Calculated properties

Calculations on MnC2N2S2 [P-1] with LDA yield a net moment of 0.00 μB per atom.
With PET-OMat-S (machine-learned potential), we obtain for trigonal SrBe$_{2}$P$_{2}$ [P-3m1, trigonal] a shear modulus (Hill average) of 54.76 GPa, a Young's modulus (Hill average) of 131.2 GPa, an elastic constant C11 of 152.3 GPa, an elastic constant C12 of 23.47 GPa, an elastic constant C13 of 36.42 GPa and an elastic constant C33 of 154.9 GPa.
With r²SCAN, we obtain for tetragonal Ti$_{4}$CoPd [P4/mmm, tetragonal] a lowest optical phonon at the zone centre (negative if imaginary) of 111.6 cm⁻¹.
With PBEsol, we obtain for orthorhombic Pd$_{5}$Cd [Cmmm, orthorhombic] a density of states within about 0.2 eV of the Fermi level of 1.135 states/eV per atom, a shear modulus (Hill average) of 55.75 GPa, a Young's modulus (Hill average) of 151.6 GPa, a Poisson's ratio (Hill average) of 0.360, a longitudinal speed of sound in a polycrystal of 4.644 km/s and a transverse speed of sound in a polycrystal of 2.175 km/s.
Calculations on monoclinic NaSbS [P2$_{1}$/m, monoclinic] with HSE06 yield a theoretical band gap of 0.18 eV.
Calculations on HfTaZn2 [P4/mmm] with r²SCAN yield a density of states within about 0.2 eV of the Fermi level of 0.549 states/eV per atom, a mean Fermi velocity of 4.768 10⁵ m/s, a Drude plasma energy (mean over directions) of 4.963 eV, a Drude plasma energy (in the basal plane) of 5.466 eV, a Drude plasma energy (along c) of 3.760 eV and a resistivity times mean free path, ρλ (mean over directions) of 11.40 10⁻¹⁶ Ω m².
Calculations on monoclinic YSc$_{2}$In$_{2}$N$_{5}$ [Cm, monoclinic] ((001) in-plane biaxial strain of +4.5%) with PBEsol yield a lowest optical phonon at the zone centre (negative if imaginary) of 84.25 cm⁻¹, a mean electronic relative permittivity of 9.755 and a long-wavelength refractive index (mean over directions) of 3.123.
With PET-OMAD-S (machine-learned potential), we obtain for cubic LiCu$_{2}$Si [Fm-3m, cubic] (external pressure of 20 GPa) (remark: without LO-TO splitting) a top optical phonon of 531 cm⁻¹.
Calculations on orthorhombic silicon(IV) sulfide [C222$_{1}$, orthorhombic] with GW (G₀W₀@PBEsol) yield a theoretical smallest direct gap of 4.087 eV.
With r²SCAN, we obtain for trigonal Al$_{3}$N$_{2}$P [P3m1, trigonal] an energy of formation of -0.99 eV per atom.
Calculations on WMo4 [R-3m] with PET-OMat-S (machine-learned potential) yield an energy of formation of -0.01 eV per atom.
With PBEsol, we obtain for rhombohedral Mg$_{7}$CdO$_{8}$ [R-3m, rhombohedral] (remark: without LO-TO splitting) a top optical phonon of 670 cm⁻¹.